Calculated properties

compound & symmetry & system & theory & result \\
\hline
Ba$_{4}$TeSI$_{2}$ & P2/m & - & PBEsol & lowest optical phonon at the zone centre (negative if imaginary) 44.02 cm⁻¹ \\
Sc$_{2}$O$_{2}$Se & P$\bar{3}$m1 & uniaxial strain ∥ [0001]: -1% & LC-ωPBE & theoretical smallest direct gap 7.677 eV; energy relative to the unstrained cell 1.005 meV/atom; uniaxial stress, positive in tension -2.126 GPa \\
Sc2Te & P63/mmc & - & r2SCAN & energy of formation -0.7 eV per atom \\
AlKSbH & R3m & under biaxial strain of +2% in the (0001) plane & r2SCAN & energy relative to the unstrained cell 5.523 meV/atom; mean in-plane stress, positive in tension 1.634 GPa \\
elpasolite-type AlNaCs$_{2}$F$_{6}$ & - & +2% equibiaxial strain in (001), other strain components zero & HSE06 & lowest optical phonon at the zone centre (negative if imaginary) 74.79 cm⁻¹ \\
Mo$_{2}$VHf$_{2}$ & R$\bar{3}$m & uniaxial strain ∥ [11$\bar{2}$0]: +2.4% & PBEsol & lowest optical phonon at the zone centre (negative if imaginary) 122.8 cm⁻¹ \\
Be2SSe & P-4m2 & at 2 GPa & LDA & volume 15 Å³ per atom \\
ZrHfLa$_{2}$N$_{2}$O$_{4}$ & C2 & - & r2SCAN & volume 14 Å³ per atom \\